DFT results

orthorhombic Al2AuMg8 in Immm, #71, (0 0 1) facet, 7.1 Å film by GGA-PBEsol -> E_surf 0.8 J/m^2
tetragonal Sn3Y4La2O2 in I4/mmm, #139, (1 0 1) facet, 13.7 Å film by HISS (remark: doubtful: it includes the strain energy of another functional's geometry) -> E_surf 1.0 J/m^2
Mg3IrCu2 in P-3m1, (10-10) surface, 3.8 Å film by GGA-PBEsol -> E_surf 1.3 J/m^2
Ti5TaCo4 in P4/mmm, (110) surface, 4.2 Å film by GGA-PBEsol -> E_surf 2.1 J/m^2
monoclinic Sn5Pd2La4 in C2/m, #12, (1 1 0) facet, 4.3 Å film by vdW-DF-C09 (remark: doubtful: it includes the strain energy of another functional's geometry) -> E_surf 1.3 J/m^2
AgZn4 in I4/m, (110) surface, 8.7 Å film by HSE (remark: doubtful: it includes the strain energy of another functional's geometry) -> E_surf 1.0 J/m^2
rhombohedral Sc2Y3 in R-3m, #166, (11-20) facet, 6.8 Å film by LDA (remark: doubtful: it includes the strain energy of another functional's geometry) -> E_surf 1.3 J/m^2
Ta5Ru6Pt in Immm, (001) surface, 12.7 Å film by HSE12s (remark: doubtful: it includes the strain energy of another functional's geometry) -> E_surf 3.1 J/m^2
tetragonal trinickel silicide in I4/mmm, #139, (1 0 0) facet, 3.5 Å film by HSE03 (remark: doubtful: it includes the strain energy of another functional's geometry) -> E_surf 2.0 J/m^2
monoclinic ZnCd2SeTe2 in Cm, #8, (0 1 0) facet, 6.6 Å film by r²SCAN -> E_surf 0.3 J/m^2
tetragonal Au3BaGe in I4mm, #107, (1 0 0) facet, 7.1 Å film by r²SCAN -> E_surf 0.7 J/m^2
Ga2AlAs3 in P31m, (10-10) surface, 6.0 Å film by r²SCAN -> E_surf 0.8 J/m^2